- RbKAl2Ge2 (P4mm): HSE06 with spin-orbit coupling band gap by HSE06 with spin-orbit coupling 0.00 eV